Calculated properties

At the DFT (r2SCAN) level, tetragonal La2MgO2Se2 (#137) shows a hydrogenic donor ionization energy ED of 50.8 meV, an effective Bohr radius of a hydrogenic donor of 9.1 Å and a static dielectric constant for point-charge screening of 15.9. According to DFT (r2SCAN), rhombohedral ZnIn2SnO6 (#146) has a hydrogenic donor ionization energy ED of 19.1 meV, an effective Bohr radius of a hydrogenic donor of 28.7 Å and a static dielectric constant for point-charge screening of 13.2. At the DFT (r2SCAN) level, monoclinic Cu2CdSiSe2S2 (#5) shows a hydrogenic donor ionization energy ED of 21.9 meV, an effective Bohr radius of a hydrogenic donor of 31.9 Å and a static dielectric constant for point-charge screening of 10.3. At the DFT (PBEsol) level, triclinic SrGe7P10 (#1) shows a hydrogenic donor ionization energy ED of 13.3 meV, an effective Bohr radius of a hydrogenic donor of 21.5 Å and a static dielectric constant for point-charge screening of 23.4. According to r2SCAN+rVV10, tetragonal Hg2SiTe4 (#82) has a hydrogenic donor ionization energy ED of 5.7 meV, an effective Bohr radius of a hydrogenic donor of 72.1 Å and a static dielectric constant for point-charge screening of 17.3. At the r2SCAN+rVV10 level, monoclinic LaSbS3 (#14) shows a hydrogenic donor ionization energy ED of 114.0 meV, an effective Bohr radius of a hydrogenic donor of 4.01 Å and a static dielectric constant for point-charge screening of 16.3. At the r2SCAN+rVV10 level, tetragonal Mg4CdTe5 (#82) shows a hydrogenic donor ionization energy ED of 46.7 meV, an effective Bohr radius of a hydrogenic donor of 20.0 Å and a static dielectric constant for point-charge screening of 7.7. At the DFT (r2SCAN) level, spinel MgSc2Se4 shows a hydrogenic donor ionization energy ED of 39.9 meV, an effective Bohr radius of a hydrogenic donor of 12.3 Å and a static dielectric constant for point-charge screening of 14.6. According to r2SCAN+rVV10, rhombohedral CsSbTe2 (#166) has a hydrogenic donor ionization energy ED of 2.8 meV, an effective Bohr radius of a hydrogenic donor of 72.6 Å and a static dielectric constant for point-charge screening of 38.0. According to r2SCAN+rVV10, cubic Ca6ZrSe8 (#225) has a hydrogenic donor ionization energy ED of 118.5 meV, an effective Bohr radius of a hydrogenic donor of 5.15 Å and a static dielectric constant for point-charge screening of 12.1. At the DFT (r2SCAN) level, Sr3Ga3N5 (P-1) shows a hydrogenic donor ionization energy ED of 12.9 meV, an effective Bohr radius of a hydrogenic donor of 33.2 Å and a static dielectric constant for point-charge screening of 16.8. According to DFT (r2SCAN), monoclinic Na3InS3 (#15) has a hydrogenic donor ionization energy ED of 71.8 meV, an effective Bohr radius of a hydrogenic donor of 11.4 Å and a static dielectric constant for point-charge screening of 9.3. At the DFT (r2SCAN) level, tetragonal Be2SnGeP4 (#82) shows a hydrogenic donor ionization energy ED of 42.0 meV, an effective Bohr radius of a hydrogenic donor of 14.9 Å and a static dielectric constant for point-charge screening of 11.3. At the r2SCAN+rVV10 level, tetragonal MgHg3Te4 (#121) shows a hydrogenic donor ionization energy ED of 1.9 meV, an effective Bohr radius of a hydrogenic donor of 217.7 Å and a static dielectric constant for point-charge screening of 17.5. According to DFT (r2SCAN), monoclinic Ga2Ge2O7 (#14) has a hydrogenic donor ionization energy ED of 54.0 meV, an effective Bohr radius of a hydrogenic donor of 13.1 Å and a static dielectric constant for point-charge screening of 10.3. According to r2SCAN+rVV10, trigonal BaMg2Sb2 (#164) has a hydrogenic donor ionization energy ED of 38.1 meV, an effective Bohr radius of a hydrogenic donor of 12.6 Å and a static dielectric constant for point-charge screening of 14.3. According to r2SCAN+rVV10, trigonal Mg2Al2S5 (#164) has a hydrogenic donor ionization energy ED of 138.3 meV, an effective Bohr radius of a hydrogenic donor of 6.1 Å and a static dielectric constant for point-charge screening of 8.5. According to DFT (r2SCAN), triclinic BaSi7P10 (#1) has a hydrogenic donor ionization energy ED of 34.9 meV, an effective Bohr radius of a hydrogenic donor of 14.6 Å and a static dielectric constant for point-charge screening of 13.7. According to r2SCAN+rVV10, trigonal Mg2ZnAs2 (#156) has a hydrogenic donor ionization energy ED of 5.9 meV, an effective Bohr radius of a hydrogenic donor of 49.2 Å and a static dielectric constant for point-charge screening of 24.3.